IrN2 (space group P21/c), +1% uniaxial strain along [010] by DFT (LDA) -> calculated smallest direct gap 0.937 eV
PtCd2Ag2 (space group Cm) by DFT-r2SCAN -> calculated band gap 0.00 eV
In2Ga2STe3 (space group P3m1) by DFT (LDA) -> calculated band gap 0.18 eV
ordered W0.5Mo0.5O3, nanosheet by DFT-PBEsol -> energy of formation -2.04 eV/atom